{"compound": "Pt3Ge2(100)/LuPd(110) stack", "method": "r2SCAN+rVV10", "work of interfacial separation [J m⁻²]": 3.80, "shortest film–substrate distance [Å]": 2.68, "ΔΦ (Pt3Ge2 relative to LuPd) [eV]": 1.63}
{"compound": "BaNb7O9(001)/PtP2(100) stack", "method": "r2SCAN+rVV10", "shortest film–substrate distance [Å]": 2.63, "dipole potential step across the interface [eV]": -2.56}
{"compound": "NiSi2(110) contact on c-BN(110)", "method": "r2SCAN+rVV10 with HSE06 band edges", "remark": "this method failed a lab check: a barrier's change between two metals on one substrate", "n-type barrier height [eV]": 2.14, "p-type barrier height [eV]": 3.65}
{"compound": "Pt3Sn(111) on a VN(001) substrate", "method": "r2SCAN+rVV10", "work of separation (WoS) [J m⁻²]": 1.83, "adhesion work (no more than twice the surface energy of the metal) [J m⁻²]": 1.83, "Young–Dupré contact angle [°]": 86, "separation between the metal and substrate slabs [Å]": 2.27}
{"compound": "palladium contact on GaN, Pd(001)/GaN(0001), with indium on the gallium site at the interface", "system": "1.42×10¹⁴ cm⁻²", "method": "r²SCAN", "remark": "an idealized interface; this method failed its lab check on Si and Ge", "E_rel (Ga site, GaN interior, main interface site = 0) [eV]": 0.98, "relative energy for Ga-site substitution in the 5th GaN atomic layer (main interface site taken as zero) [eV]": 0.96, "ΔE vs. main interface site (Ga site, 3rd atomic layer of GaN) [eV]": 0.78, "relative energy when substituting for Ga in the first GaN atomic layer (main interface site = 0) [eV]": 0.00}
{"compound": "P-4m2 AlInAs2(112) [zincblende (110)] on Pnma LaYO3(100)", "method": "r2SCAN+rVV10 with HSE06 band edges", "VBO (AlInAs2 − LaYO3) [eV]": 2.50, "CBO (AlInAs2 − LaYO3) [eV]": -2.45}
{"compound": "CrB/AlGaAs2(110) contact", "method": "r²SCAN", "interface energy E_int [J m⁻²]": 2.08}
{"compound": "monolayer ZrSeS stacked on monolayer SnS2", "method": "r2SCAN+rVV10", "interlayer binding energy [meV/Å^2]": 12.89, "separation between the two sheets [Å]": 3.321, "interlayer dipole step [eV]": 0.045}
{"compound": "crystalline W–amorphous Al2O3 interface, with 2 interfacial O atoms per nm²", "method": "r²SCAN", "remark": "a learned potential made the glass; this method failed its lab check", "effective gate work function φ_m,eff [eV]": 4.270}
{"compound": "Ni2Si(101)/PtSn(10-10) stack", "method": "r2SCAN+rVV10", "work of interfacial separation [J m⁻²]": 2.34, "shortest film–substrate distance [Å]": 2.45, "ΔΦ (Ni2Si relative to PtSn) [eV]": 0.49}
{"compound": "V3Rh/GaN(10-10) contact", "method": "r²SCAN", "interface energy E_int [J m⁻²]": 1.76}
{"compound": "I4/mmm TiAl3(112) on R-3m Bi2GeTe4(0001)", "method": "r2SCAN+rVV10", "remark": "this method failed a lab check: work of separation", "work of interfacial separation [J m⁻²]": 0.85}
{"compound": "ZrSi2(001)/SnO2(101) stack", "method": "r2SCAN+rVV10", "shortest film–substrate distance [Å]": 1.72, "dipole potential step across the interface [eV]": -1.48}
{"compound": "interface between amorphous Ti0.8Hf0.2O2 and GaN", "method": "dielectric-dependent PBE0", "remark": "a learned potential made the glass", "theoretical E_g,ins [eV]": 4.805}
{"compound": "monolayer MoTeSe stacked on monolayer MoTe2", "method": "r2SCAN+rVV10 with HSE06 band edges", "CBO (MoTeSe − MoTe2) [eV]": -0.392}
{"compound": "Bi2Se3(0001)/SiS2(100) stack", "method": "r2SCAN+rVV10", "work of interfacial separation [J m⁻²]": 0.14, "shortest film–substrate distance [Å]": 3.57, "dipole potential step across the interface [eV]": 0.08}
{"compound": "amorphous SiTiO4 on 3C-SiC", "method": "r²SCAN", "remark": "a learned potential made the glass; this method failed its lab check", "mass density of the insulator [g/cm³]": 2.429, "insulator's high-frequency relative permittivity ε_∞": 2.849}
{"compound": "Co3Ni on amorphous SiO2", "method": "r2SCAN with HSE06 band edges", "remark": "a learned potential made the glass; doubtful", "p-type barrier height [eV]": 5.04}
{"compound": "Mo2B(001)/InGa3N4(010) [wurtzite (11-20)] stack", "method": "r2SCAN+rVV10", "shortest film–substrate distance [Å]": 2.03, "dipole potential step across the interface [eV]": 1.08}
{"compound": "Sb_Ge at the GaAs/Ge(001) heterointerface", "system": "1.55×10¹⁴ cm⁻²", "method": "HSE", "impurity energy at the interface relative to the Ge interior [eV]": -0.09}
{"compound": "TiS2(0001)/CaPdF6(01-12) interface", "method": "r2SCAN+rVV10 with HSE06 band edges", "VBO (TiS2 − CaPdF6) [eV]": 3.61, "CBO (TiS2 − CaPdF6) [eV]": -0.21}
{"compound": "P21/m Ir4Si5(001) on F-43m GaAs(100)", "method": "r2SCAN+rVV10 with HSE06 band edges", "remark": "this method failed a lab check: a barrier's change between two metals on one substrate", "n-type barrier height [eV]": 0.88, "p-type barrier height [eV]": 0.42}
{"compound": "P-6m2 WC(10-10) on Amm2 BaTiO3(100)", "method": "r2SCAN+rVV10 with HSE06 band edges", "remark": "this method failed a lab check: a barrier's change between two metals on one substrate", "n-type barrier height [eV]": 1.35, "p-type barrier height [eV]": 2.16}
{"compound": "interface between amorphous Nd2O3 and Si", "method": "r²SCAN", "remark": "a learned potential made the glass; this method failed its lab check", "mass density of the insulator [g/cm³]": 6.466, "insulator's high-frequency relative permittivity ε_∞": 4.085}